Computed values

crystal  space group  functional  result
SiTiZn2  P4/mmm, No. 123  optB88-vdW  E_form -0.30 eV atom⁻¹
Ni3RhTa2  R-3m, No. 166  vdW-DF-C09  atomic volume 13.2 Å3/atom